DFT results

formula  symmetry  functional  net magnetic moment [μB per atom]
AgZn7Al7GeP8S8  R3m  r2SCANh  0.0
copper magnesium nickel oxide (CuMg₁₁Ni₁₂O₂₄)  C2/m, monoclinic  r2SCAN+U  0.0
Al₃BC  Pnma, orthorhombic  DFT-r2SCAN  0.0
NaMg₁₁Hf₁₁TiB₄₈  P6/mmm, hexagonal  DFT-r2SCAN  0.0